Crystal & Space group & System & Method & Remark & Result \\
\hline
KLaTi2O6 & Pmm2 & H substituting for O (site 4 of 4), 1 in 24 & GGA-PBEsol & - & a-axis lattice constant 3.888 Å; lattice parameter b 7.786 Å; c lattice constant 3.891 Å; average distance from the impurity site to the 2 nearest atoms 2.022 Å; change in cell volume per atom -0.037 % \\
monoclinic Ga$_{3}$Al$_{2}$As$_{2}$Sb$_{3}$ & Cm, monoclinic & - & DFT-LDA & doubtful: the gap is so narrow that the bands may be inverted & m$_{h}$* (harmonic average over directions) 0.067 m_0 \\
triclinic Cs$_{3}$KTl$_{4}$O$_{4}$ & P1, triclinic & - & r²SCAN & - & ΔH$_{f}$ -1.08 eV/atom \\
(110)-oriented orthorhombic TiSiGe surface & F222, orthorhombic & thickness t = 8.4 Å & GGA-PBE & - & DOS near E$_{F}$ (about ±0.2 eV) 0.564 states/eV per atom \\
delafossite PdCoO$_{2}$ & R$\bar{3}$m, rhombohedral & - & GGA-PBEsol & doubtful & DOS near E$_{F}$ (about ±0.2 eV) 0.194 states/eV per atom \\
monoclinic Co$_{2}$GaAs & P2$_{1}$, monoclinic & - & GGA-PBEsol & - & calculated VBM–CBM gap 0.00 eV \\
C40 VSi2 & P6422 & - & r²SCAN & - & DOS near E$_{F}$ (about ±0.2 eV) 0.553 states/eV per atom \\
Ru3Ir5 & Amm2 & neutral Ru vacancy (site 2 of 3), 32-atom cell, Ir-rich & MACE-MPA-0 (machine-learned potential) & - & E$_{form}$ 1.93 eV \\
orthorhombic Al$_{5}$PAs$_{3}$Sb & Imm2, orthorhombic & - & r²SCAN & doubtful: it includes the strain energy of another functional's geometry & ΔH$_{f}$ -0.54 eV/atom \\
monoclinic Bi$_{2}$In$_{2}$As$_{3}$Br$_{3}$ & Cm, monoclinic & - & PBE+D3(BJ) & - & V/N 28.9 Å3/atom \\
trigonal AgCuAl$_{3}$ & P3m1, trigonal & - & GGA-PBEsol & - & DOS near E$_{F}$ (about ±0.4 eV) 0.308 states/eV per atom \\
kochkarite (PbBi$_{4}$Te$_{7}$) & - & neutral vacant bismuth site (Va$_{\mathrm{Bi}}$) (site 2 of 2), 36-site supercell & PBE+D3(BJ) & doubtful: the moment doesn't fit the electron count, so bands are partly filled on this k-mesh & net spin magnetization integrated over the cell 1.223 μ_B; maximum site-projected spin moment 0.102 μ_B \\
SrCu2S2 & I4/mmm & - & r2SCAN+D3(BJ)-ATM & - & calculated direct gap E$_{g}$,dir 1.419 eV \\
(100)-oriented tetragonal In$_{5}$P$_{4}$Sb surface & I$\bar{4}$m2, tetragonal & thickness t = 4.3 Å & GGA-PBEsol & - & electron affinity χ 3.67 eV \\
In2GaAs3 & Cc & (010) surface, 19.0 Å film & HSEsol & - & electron affinity χ 4.20 eV \\
tetragonal CuSnO$_{2}$ & P4mm, tetragonal & 2D sheet, 1-layer & GGA-PBEsol & doubtful & workfunction 5.04 eV \\
rhombohedral Al$_{2}$NP & R3m, rhombohedral & indium incorporated on the aluminum sublattice (In$_{\mathrm{Al}}$) (4-fold site), sublattice concentration 1/14 & r²SCAN & doubtful: it includes the strain energy of another functional's geometry & energy of substitution 2.30 eV \\
MgCd2ZnS4 & P3m1 & - & PET-OMAD-S (machine-learned potential) & without LO-TO splitting & highest phonon wavenumber at q = 0 (without LO–TO splitting) 368 cm⁻¹ \\
Sn3SiGe2O12 & P2 & - & GGA-PBEsol & doubtful & m$_{h}$* (harmonic average over directions) 3.572 m_0 \\
(10$\bar{1}$0)-oriented trigonal yttrium fluoride surface & P$\bar{3}$m1, trigonal & thickness t = 6.8 Å & GGA-PBE & - & surface energy per unit area 0.34 J/m² \\
tetragonal Li$_{6}$O$_{2}$ClBr & P4/mmm, tetragonal & neutral vacant lithium site (Va$_{\mathrm{Li}}$) (10-fold site), 30-atom supercell, referenced to the pure elements & AM05 & - & E$_{form}$ 3.81 eV \\
HfTa7C5 & R3m & - & MACE-MPA-0 (machine-learned potential) & - & G$_{H}$ 101.6 GPa; VRH-averaged elastic modulus E 269.4 GPa; ω$_{max}$(Γ) of the simulation cell 665.3 cm⁻¹; ΔE$_{mix}$ vs. R$\bar{3}$m Hf$_{8}$C$_{5}$ and R$\bar{3}$m Ta$_{8}$C$_{5}$ -4.602 meV atom⁻¹ \\
PbSnO$_{2}$ & - & 2D sheet & HSE06@PBE & - & calculated VBM–CBM gap 3.29 eV \\
monoclinic HfTi$_{3}$N$_{4}$ & C2/m, monoclinic & oxygen incorporated on the nitrogen sublattice (O$_{\mathrm{N}}$) (next to 2 Hf and 4 Ti), x_O = 12.5% & GGA-PBEsol & - & DOS near E$_{F}$ (about ±0.4 eV) 0.380 states/eV per atom \\